DFT results

Eu-substituted polar orthorhombic ZrO2 with Eu on 6.25% of cation sites and 1.56% of the O sites vacant to compensate it, zero stress, one Zr30Eu2O63 SQS supercell, coherent switching, oxygen moving across the cation planes, Pbcm pathway by r2SCAN+rVV10 (remark: 4f levels left out) => volume per cation site (at the transition state) 33.61 Å³, calculated band gap (at the transition state) 3.54 eV
Er-substituted polar orthorhombic Hf0.5Zr0.5O2 with Er on 6.25% of cation sites and 1.56% of the O sites vacant to compensate it, polar-phase (001) in-plane lattice, ε_∥ = -2%, this phase in its lowest-energy epitaxial orientation, single quasirandom Hf15Zr15Er2O63 supercell by r2SCAN+rVV10 => volume per cation site 33.73 Å³, mean in-plane stress (positive if tensile) -1.1 GPa
GaN in the flat-layer P6_3/mmc-type hexagonal structure (planarity imposed), with Zn on 8.33% and Zr on 8.33% of cation sites, film constrained in plane to the (0001) net of the wurtzite phase, equibiaxial strain +2%, alloy modeled by one Ga40Zn4Zr4N48 SQS by r2SCAN+rVV10 => volume per cation site 22.71 Å³, c/a ratio 1.475, mean in-plane stress (positive if tensile) -7.2 GPa
polar orthorhombic (Pca21) HfO2 with Se on 3.12% of the anion sites, uniform P → −P switching, O through the cation planes via Pbcm, unstressed Hf32O62Se2 cell by r2SCAN+rVV10 => volume per cation site (at the transition state) 33.37 Å³, calculated band gap (at the transition state) 2.67 eV
monoclinic (P21/c) ZrO2 with Sn on 6.25% of the cation sites, clamped to the polar phase's (111) plane at -2% biaxial strain, in its own lowest orientation, one quasi-random Zr30Sn2O64 cell by r2SCAN+rVV10 (remark: the monoclinic phase is strongly distorted) => volume per cation site 34.79 Å³, mean in-plane stress (positive if tensile) -3.1 GPa
wurtzite ZnO containing 16.7 at.% manganese relative to total cations, stress-free, Zn40Mn8O48 SQS supercell, one configuration by r2SCAN+rVV10 => volume per cation site 23.87 Å³, c/a ratio 1.609, mean internal parameter u 0.3799, net spin moment of the cell (from a start with parallel spins) 40 μB
Ce-alloyed polar Pca2₁ Hf0.5Zr0.5O2 with Ce on 6.25% of cation sites, (001) thin film, in-plane biaxial strain +3%, one Hf15Zr15Ce2O64 quasirandom supercell, homogeneous ferroelectric switching along the Pbcm path in which O²⁻ penetrates the cation planes by r2SCAN+rVV10 => volume per cation site (at the transition state) 34.06 Å³, calculated band gap (at the transition state) 1.77 eV
calcium-doped ZnO, rocksalt phase, doping level 41.7% of cation sites, stress-free, Zn28Ca20O48 SQS supercell, one configuration by r2SCAN+rVV10 => volume per cation site 22.76 Å³
polar orthorhombic ZrO2 (S.G. 29, Pca21), 3.12% O site vacancies, uncompensated, constrained to polar-phase (111) (ε_biaxial = +2%), own most stable orientation, Zr32O62 per cell by r2SCAN+rVV10 => volume per cation site 34.54 Å³, mean in-plane stress (positive if tensile) 6.1 GPa
Al/P co-doped orthorhombic Pbcn HfO2 with 3.12% Al and 3.12% P on the cation sites, stress-free, Hf30AlPO64 SQS supercell, one configuration by r2SCAN+rVV10 => volume per cation site 35.37 Å³
wurtzite ZnO alloyed with Na and In at 4.17% and 4.17% of the cation sites, respectively, fully relaxed, one Zn44Na2In2O48 SQS, uniform switching through the layered hexagonal (P6_3/mmc) structure by r2SCAN+rVV10 => volume per cation site (at the transition state) 22.84 Å³, c/a ratio (at the transition state) 1.295, calculated band gap (at the transition state) 1.22 eV
wurtzite AlN with In on 8.33% of the cation sites and Lu on 8.33% of the cation sites, stress-free, one quasi-random Al40In4Lu4N48 cell, uniform polarization reversal through the layered hexagonal structure by r2SCAN+rVV10 => volume per cation site (at the transition state) 21.20 Å³, c/a ratio (at the transition state) 1.277, calculated band gap (at the transition state) 2.91 eV